Calculated properties

chalcopyrite zinc silicon arsenide, Se_Zn, sublattice concentration 1/10; r2SCAN+rVV10; ΔE_sub 2.77 eV
YRh4Si2 (space group P42/mnm), Al_Si, sublattice concentration 1/8; r²SCAN; ΔE_sub 0.67 eV
Cs2SnBr2Cl4 (space group I4/mmm), Te substituting for Br, 1 in 8; PBEsol; ΔE_sub 2.72 eV
Pt2CuAl3 (space group P-4m2), Cd_Al (next to 4 Pt), sublattice concentration 1/12; r²SCAN; ΔE_sub 1.42 eV
Cu2HgSnSTe3 (space group Cm), In_Hg, sublattice concentration 1/4; r2SCAN+SOC (remark: doubtful: it includes the strain energy of another functional's geometry); ΔE_sub -0.16 eV
Ca4Pd2N (space group I4/mmm), H_N, sublattice concentration 1/5; r²SCAN; ΔE_sub 0.81 eV
BaInSnH (space group P3m1), Pb_In, sublattice concentration 1/9; r2SCAN+rVV10 (remark: doubtful); ΔE_sub 1.05 eV
SnSi5 (space group P1), As_Si (site 8 of 10), sublattice concentration 1/30; r²SCAN (remark: doubtful); ΔE_sub 0.54 eV
Cd7SSe2Te4 (space group Cm), In_Cd (site 4 of 7), sublattice concentration 1/14; HSE06 (remark: doubtful: it includes the strain energy of another functional's geometry); ΔE_sub 0.98 eV
A15 V3Pt (space group Pm-3n), Fe substituting for Pt, 1 in 8; PET-OMat-S (machine-learned potential); ΔE_sub 0.92 eV
Ga6P5Sb (space group P3m1), Si substituting for Ga (site 3 of 6), 1 in 18; SOGGA; ΔE_sub 1.14 eV
ZrNi2Si2 (space group I4/mmm), In_Ni, sublattice concentration 1/10; PET-OMat-S (machine-learned potential); ΔE_sub 2.72 eV
B1 lead telluride, Pd_Pb, sublattice concentration 1/16; MACE-MPA-0 (machine-learned potential); ΔE_sub 1.33 eV
orthorhombic magnesium germanium nitride, Si_N (site 2 of 2), sublattice concentration 1/16; PBEsol; ΔE_sub 4.89 eV
Ti13Nb3 (space group Amm2), Ta_Ti (site 1 of 7), sublattice concentration 1/26; PBEsol; ΔE_sub 0.08 eV
YZr2Zn9 (space group C2/m), Nb_Zr, sublattice concentration 1/6; PBEsol; ΔE_sub 0.57 eV
Pt (space group Fm-3m), Si substituting for Pt, 1 in 27; HSE06 (remark: doubtful); ΔE_sub -1.89 eV
YbIr2 (space group Fd-3m), Ca substituting for Yb, 1 in 8; PBEsol; ΔE_sub 0.65 eV
TaWMo2N4 (space group P-3m1), Bi_Mo, sublattice concentration 1/8; PBEsol; ΔE_sub 6.01 eV
V4Cr3Ir (space group P4/mmm), Hf_V, sublattice concentration 1/16; r2SCAN+SOC (remark: doubtful: it includes the strain energy of another functional's geometry); ΔE_sub 0.95 eV
FeAuZn (space group P4/nmm), Al_Fe, sublattice concentration 1/8; vdW-DF-cx (remark: doubtful: it includes the strain energy of another functional's geometry); ΔE_sub -0.74 eV
ZrNbRu2 (space group P4/mmm), Mo_Zr, sublattice concentration 1/8; HSE06; ΔE_sub 0.78 eV
lutetium fluoride (space group Pm-3m), O_F, sublattice concentration 1/24; SevenNet-l3i5 (machine-learned potential); ΔE_sub 4.31 eV
Ba5In2Sn (space group Fmmm), Si_Sn, sublattice concentration 1/4; optPBE-vdW; ΔE_sub 1.03 eV